Simulation summary

r2SCAN gives Au2ZnGeSe4 in I-42m a volumetric mass density of 7.156 g/cm^3, a mean distance to the closest neighbouring atom of 2.471 Å, a lattice parameter a of 5.684 Å, a cell parameter along the c axis of 12.18 Å and an average distance from the Au site to its 4 nearest neighbors of 2.590 Å.